Calculated properties

Crystal  Space group  System  Theory  Wavenumber of the lowest-lying optical phonon at the Brillouin zone centre (negative if imaginary) [cm⁻¹]
MoOS  F-43m, cubic  applied [001]–[110] shear of +5.4%  PBE  222.6